compound; space group; functional; DOS at the Fermi level [per eV per atom]
Rh₃Ni₂Sr; P6/mmm, hexagonal; r2SCAN meta-GGA; 1.03
Ga₂Pt₉Nb; P4/mmm, tetragonal; r2SCAN meta-GGA; 0.41